Computed values

K$_2$Mo$_2$O$_7$ (potassium molybdenum oxide) (C2/c), start: r²SCAN by GW (G0W0 from r²SCAN) → calculated band gap 7.23 eV